{"compound": "Ti3Sn", "space_group": "Pm-3n", "method": "r²SCAN", "average volume per atom [A^3/atom]": 18.3}